{"formula": "Ba4Re2O9(BO3)", "sg": "Cm, no. 8", "xc": "r²SCAN", "field gradient Vzz (B) [×10²¹ V/m²]": 2.97, "field gradient's asymmetry (B)": 0.14, "quadrupole coupling size (B) [MHz]": 2.91, "highest NQR line (B) [MHz]": 1.46}
{"formula": "LaNiRhZn", "sg": "R3m, no. 160", "xc": "r²SCAN", "volume [Å³ per atom]": 19.2}
{"formula": "La3RuTe", "sg": "Pnma, no. 62", "case": "99Ru Mössbauer spectrum", "xc": "r2SCAN+rVV10", "isomer shift against Ru metal (Ru) [mm/s]": 0.29, "quadrupole coupling (Ru) [mm/s]": 1.17, "field gradient Vzz (Ru) [×10²¹ V/m²]": 15.1, "field gradient's asymmetry (Ru)": 0.06}
{"formula": "BaNb3O7N", "sg": "Cm", "xc": "r²SCAN", "mean electron mass [electron masses]": 0.84}